DFT results

Q: What does r²SCAN give for a CdPt₃O₆(021) slab in Cmmm?
A: The E_surf is 1.27 J m⁻².

Q: What does r2SCAN+rVV10 give for the (213) surface of chalcopyrite ZnGeSb2 in I-42d (remark: may be polar)?
A: The E_surf is 0.77 J m⁻².